DFT results

formula	system	theory	remark	initial-state In 1s binding-energy shift (relative to its element's mean in the defect-free film) [eV]	initial-state In 1s binding-energy shift (relative to the same atom without the defect) [eV]
low-density a-InGaZnO4 (ρ = 5.53 g/cm³)	In atom (bonded to 6 O; 3.55 Å from the defect) at interstitial H (charge +1; as a hydroxyl; nearest metals Zn at 2.3 Å, Zn at 2.4 Å, In at 2.5 Å, Ga at 2.7 Å and Ga at 3.4 Å)	r2SCAN	not checked against measurements; a learned potential made the glass; without the cell's charged background, about 0.2 eV higher per unit of positive charge; with the core hole its sign may differ	-0.37	-0.06